First-principles data

Q: What does PET-OMAD-S+D3(BJ) (machine-learned potential) give for Xe (Fm-3m, No. 225)?
A: The volume is 55.1 Å³ per atom.

Q: What does vdW-DF-C09 give for Sc₂Ni₄AlSi₃ (P-4m2, No. 115) (+2.25% shear strain between [110] and [001])?
A: The density of states within about 0.2 eV of the Fermi level is 0.575 states/eV per atom.

Task: estimate the SevenNet-0 (machine-learned potential) result for RbMg4Sb3 (P4/mmm) (-0.5% uniaxial strain along [001]).
Answer: volume 32.0 Å³ per atom

Task: estimate the DFT (PBEsol) result for FrCsAu₆Se₄ (C2/m, No. 12) (+0.8% biaxial strain in the (010) plane).
Answer: volume 30.3 Å³ per atom